| Crystal | Case | Method | Remark | Excess energy over the rutile-type (P42/mnm) bulk crystal [meV per cation] | Parent-crystal energy referenced to the bulk P42/mnm rutile phase [meV per cation] |
|---|---|---|---|---|---|
| a free-standing (210) film of 4 cation layers cut from brookite (Pbca) TiO2 | indexed on a 9.2 × 5.4 × 5.1 Å cell, bare | r²SCAN+rVV10 | not checked against measurements; these methods wrongly put other TiO2 phases below rutile | 299.4 | -15.8 |